DFT results

Calculations on In4BaSb2 (C2/m) (+2.25% shear strain between [001] and [010]) with LDA yield a DOS within ~0.2 eV of E_F of 0.299 states/eV per atom. With r2SCAN, we obtain for Rh4SrP3 (P4/mmm) (+2.4% shear strain between [110] and [001]) a DOS within ~0.2 eV of E_F of 0.328 states/eV per atom, a strain energy of 1.212 meV atom⁻¹ and a shear stress τ of 1.012 GPa. With r2SCAN, we obtain for ordered Ga0.4Sc0.6N (C2/m) a volume per atom of 11 Å³/atom. With HSE06, we obtain for CrSnInCl6 (P3) an effective mass of electrons of 1.35 mₑ.